Calculated properties

amorphous InGaO_x (In/Ga = 1/2), In atom (bonded to 6 O at 2.10 to 2.38 Å), pristine structure from quench run 8 by r²SCAN with semicore states (remark: such values missed their lab check, which had only other elements; a learned potential made the glass) => ¹¹⁵In NMR quadrupolar coupling parameter C_Q 304 MHz
hydroxylated (001) surface of monoclinic HfO2 with 7.6 bridging OH groups per nm², band of the Hf-O stretch of OH bonded to three Hf (mixed with the symmetric Hf-O stretch of OH bonded to two Hf; the higher in wavenumber of 2 such; one mode per cell) at the reacting site before the step O-H* + O-HfCl3* → (O)2HfCl2* + HCl (earlier: HfCl4 binds at O-H and loses Cl as HCl; one surface proton had also moved), cell area 1.1 nm² by r²SCAN+rVV10 => mean length of the bonds involved in the stretch 2.122 Å, longitudinal interatomic force constant (Cartesian IFC) of the bond 7.4 eV/Å²
gaseous MnCl2, name: manganese dichloride by binary-encounter-Bethe (BEB) theory on G0W0 levels//ωB97X-D3(BJ) (remark: not checked against measurements) => maximum total EI cross section 10.2 Å², electron energy E_max at peak ionization cross section 74 eV
two-step thermal ALD of Ru on Ru(10-11), with a Ru(C5H4Et)2 dose followed by a NH3 dose, doses: 10 Pa for 2 s then 100 Pa for 10 s, with 5 s purges by a mean-field microkinetic model on r²SCAN+rVV10//rev-vdW-DF2 (worse than guessing on published processes) (remark: this model missed its lab check; the model has no sink for the precursor's carbon, so any that stays limits growth; no growth of Ru, with solid C favoured; that may be false, as this functional puts deposition too far uphill) => net Ru deposition per ALD cycle at 100 °C 0.00 atoms/nm², net Ru deposition per ALD cycle at 200 °C 0.00 atoms/nm², net Ru deposition per ALD cycle at 300 °C 0.00 atoms/nm²
β-gallium oxide (C2/m), mercury substitutional on gallium, charge 0, spin 1/2, on the Ga site with 6 O at a mean 2.00 Å, about C1 symmetry, nucleus: Ga with 4 O at 1.83 to 1.85 Å, 3.32 Å from the atom with the most spin by hybrid DFT (HSE06) => ⁶⁹Ga quadrupole coupling constant 14.0 MHz, ηQ 0.51, net spin within the atom's Voronoi cell 0.000 electrons, spin-up minus spin-down s occupation in the atom's PAW sphere -0.002 electrons, p contribution to the site's PAW-sphere spin magnetisation -0.001 electrons, atomic d spin population ρd (PAW sphere) 0.002 electrons
uncovered (0001) face of cobalt, C atom (bonded to 2 H, C and Al; C-C 1.53 Å, C-Al 1.98 Å) of intact adsorbed AlEt3, adsorbed at a surface density of 1.19 × 10¹⁴ per cm² by RPBE ΔSCF on r²SCAN+rVV10 geometries (remark: not checked against measurements; partly dissociated, with a bond stretched by over 18%; at best metastable, as a reacted form is lower) => core-level C 1s binding-energy shift (relative to C bonded to 2 H, C and Al in gaseous AlEt3, after adding the adsorbate-free surface's work function) -1.12 eV
cubic strontium titanate (Pm-3m), iridium substitutional on strontium by r²SCAN with HSE06 band edges (remark: a further charge may be stable) => max. stable charge state q 5 e, q_min (lowest stable charge state) -1 e
diamond cubic silicon (Fd-3m), nickel–indium defect pair (Ni_i–In_Si), charge 0, spin 1/2, about Cs symmetry, nucleus: Si with 4 Si at 2.36 Å, 5.89 Å from the atom with the most spin, mean of 2 alike by DD-PBE0 on HSE06 geometries => net spin within the atom's Voronoi cell 0.022 electrons
4H-silicon carbide (P6_3mc), phosphorus–magnesium defect pair (P_Si–Mg_Si), 4H polytype, charge +1, spin 1, on the quasi-cubic site of Si and the quasi-cubic site of Si, about C1 symmetry, nucleus: P with 4 C at 1.75 to 1.83 Å, part of the defect, 3.79 Å from the atom with the most spin by hybrid DFT (HSE06) => net spin within the atom's Voronoi cell 0.001 electrons, p contribution to the site's PAW-sphere spin magnetisation -0.001 electrons, atomic d spin population ρd (PAW sphere) 0.002 electrons
amorphous SiO2 surface with 4.1 OH groups per square nanometer, reaction (O)2SiH(NMe2)* + H2O → (O)2SiH(OH)* + HNMe2 (co-reactant's ligand exchange; following O-H* + SiH(NMe2)3 → O-SiH(NMe2)2* + HNMe2 and then O-H* + O-SiH(NMe2)2* → (O)2SiH(NMe2)* + HNMe2; the grafted Si is bonded to two O of the surface), 1.45 nm² supercell by r²SCAN+rVV10 (remark: not checked against measurements; one patch of a glass that a learned potential made) => binding energy of the reactant to the surface (negative if bound) -0.59 eV, energy of reaction ΔEr (reactants and products both separated) -0.39 eV, overall reaction energy at the most favourable site found (isolated reactants → isolated products) -0.48 eV, reaction energy ΔEr before product desorption, referenced to the separated reactants -1.13 eV, energy of desorption of the volatile reaction product 0.74 eV
bare (0001) surface of α-Al2O3, C atom (in C4H12NSi; bonded to 3 H and N; one of 2 alike) of reacted SiMe2(NMe2)2 (split into C4H12NSi (on Al and O) and C2H6N (on Al)), adsorbed at a surface density of 0.73 × 10¹⁴ per cm² by r²SCAN ΔSCF on r²SCAN+rVV10 geometries (remark: not checked against measurements; other products may be lower) => C 1s BE shift referenced to C attached to 3 H and one N in BDMADMS vapor -0.13 eV
gas-phase reaction between Nb(CH3)3Cl2 and OH yielding Nb(CH2)(CH3)2Cl2 and H2O by abstraction by CCSD(T)//ωB97X-D3(BJ) (remark: the same calculation in ωB97M-V missed its lab check on activation energies; its basis overbinds saddles with such heavy atoms, so the barrier is probably too low) => enthalpy of activation at 298 K (doublet pathway, from separated reactants) -1.8 kJ mol⁻¹
MoP (P-6m2), interstitial Ga by RPBE on r²SCAN geometries (remark: not checked against measurements) => heat of solution of Ga from bulk gallium 5.50 eV
bixbyite In2O3 (Ia-3), Mg on In's site next to a vacancy of O, on the In site with 6 O neighbours at a mean 2.19 Å, net spin 1 μB at charge +2 and 0 μB at charge +1, in a metastable form at charge +1 by hybrid DFT (HSE06) (remark: the host itself traps this carrier about as well) => (+1/+2) CTL above the VBM 0.19 eV, (+1/+2) CTL below the CBM 2.41 eV
O adsorbed at the Ni termination of δ-Ni2Si(100) (b < a < c axis convention) in the presence of 15.3 pre-adsorbed Si per nm², surface cell area 1.05 nm² by optB88-vdW//rev-vdW-DF2 (remark: the same calculation in rev-vdW-DF2 missed its lab check on clean surfaces) => formation energy w.r.t. H2O(g) + H2(g) -1.55 eV, ΔE_ads relative to the clean surface (positive = weaker adsorption) -1.20 eV
reaction Ir(hfac)(CO)2* → Ir(CO)2* + hfac* on Ir(111) precovered with 5.6 NH per nm², 1.61 nm² cell, hfac: hexafluoroacetylacetonate by rev-vdW-DF2 (remark: the layer has a lower arrangement that the search missed; the barrier may be too high, as the path starts above the reactants' lowest state; counts from the reactant's rearranged layer; the top may be too high, as its layer is in a higher form than the reactant's; the search may have missed a lower arrangement of the layer) => stretched Ir-O bond length in the TS geometry (bond breaking) 2.76 Å, magnitude of the imaginary frequency at the transition state in the rigid-slab approximation 53 cm⁻¹, Bader charge on the adsorbate in the transition state (net) -1.47 e, ΔZPE‡ (forward) -0.08 eV
heavily beryllium-doped 3C-SiC (F-43m) with 1.56% silicon-site substitution (7.6×10²⁰ cm⁻³), neutral dopants in a periodic supercell, lattice constants fixed at the undoped r2SCAN values, 3m site symmetry, without SOC by TASK on r²SCAN geometries (remark: not checked against measurements; another form is close in energy, and other methods may prefer it; its carriers are neither clearly free nor bound; the valence band edge is ill-defined) => dopant-induced shift ΔE of the lowest-lying sublevel of the minority-spin valence-band edge -0.272 eV, minority-spin spectral weight of the lowest level of the split valence band edge 15 %, minority-spin VB edge shift (doped − undoped), second-lowest split level -0.091 eV, minority-spin spectral weight carried by the second-lowest level arising from the splitting of the valence band maximum (VBM) 27 %, shift of the third-lowest sublevel of the split valence band maximum upon doping, minority-spin channel 0.166 eV, percentage spectral weight of the third-lowest split VBM level, minority spin 51 %
YMg2Cu9 (P6_3/mmc), r2SCAN lattice parameters and atomic positions by HSE06 + Boltzmann transport with a constant mean free path (remark: the same calculation in r2SCAN missed its lab check; so anisotropic that a polycrystal's value can lie far from the mean) => apparent carrier concentration from the magnitude of the mean Hall coefficient at 295 K 6.93 ×10²² cm⁻³, μH(295 K) per nm of mean free path 0.664 cm2/V·s
reaction Rh(MeCp)(chd)* + O* → Rh(MeCp)* + cyclo[CH(O)CH2CH2CHCHCH]* on Rh(111), chd: 1,3-cyclohexadiene by rev-vdW-DF2 (remark: this method puts whole depositions too far uphill) => energy change of the surface reaction, each species adsorbed on its own -1.68 eV
hydroxylated wurtzite ZnO(0001) (5.6 bridging OH/nm²), Cl atom (bonded to 2 F, and to O of the surface) of intact adsorbed ClF3, adsorbed at a surface density of 0.92 × 10¹⁴ per cm² by HSE06 ΔSCF on r²SCAN+rVV10 geometries (remark: not checked against measurements; the slab has an unscreened polarization field; partly dissociated, with a bond stretched by over 18%; at best metastable, as a reacted form is lower; a bond of the surface opens; less sure, as electrons probably drifted into a level that the hole pulls down) => Cl 2p3/2 XPS peak shift in binding energy, referenced to Cl with 3 bonded F neighbours in ClF3 vapour -5.88 eV
combined attack of H3PO4(aq) and H3O⁺(aq) that cleaves the Si–N bond in silicon nitride modeled as the cluster Si(NHSiH3)F2-NHSiH3, microsolvated by 3 additional H2O, c(preassociated etchant) = 1 mol/L, associative path by ωB97M-V/SMD//B3LYP-D4 (remark: this method missed its lab check; the vibrations don't confirm a saddle) => G_rel(TS2) at 25 °C (Si–N bond rupture, isolated reactants = 0) 18.6 kJ mol⁻¹
Al_Ga near the a-HfO2/a-InGaZnO4 interface, a-InGaZnO4 side of interface 1, d = 2.9 Å by hybrid DFT (HSE06) (remark: one site in one model; a metastable level; involves a charge at which the stack's own anions bond to each other; this method missed its lab check) => E(+2/+1) − EV, with EV of amorphous InGaZnO4 1.17 eV
diamond (carbon), substitutional gold dopant, charge +2, spin 1/2, about C3v symmetry, nucleus: C with 4 C at 1.50 to 1.56 Å and 1 Au at 2.54 Å, 1.5 Å from the atom with the most spin, mean of 3 alike by hybrid DFT (HSE06) => smallest-magnitude principal value of the ¹³C hyperfine tensor -15.6 MHz, intermediate-magnitude principal value of the ¹³C hyperfine tensor -19.9 MHz, largest-magnitude principal value of the ¹³C hyperfine tensor -21.2 MHz, core-polarization contribution to the ¹³C isotropic hyperfine coupling constant 1.11 MHz
the reaction CH2CC* → CH2* + C2* on Al-terminated NiAl(100) by harmonic transition-state theory on r²SCAN+rVV10//rev-vdW-DF2 (remark: the same calculation in rev-vdW-DF2 missed its lab check on barriers) => log10 of the forward rate coefficient in s⁻¹ at 200 °C -5.0, log10 of the forward rate coefficient in s⁻¹ at 300 °C -1.8, log10 of the forward rate coefficient in s⁻¹ at 400 °C 0.5, log10 of the reverse rate constant in s⁻¹ at 300 °C, per site at unit coverages -0.9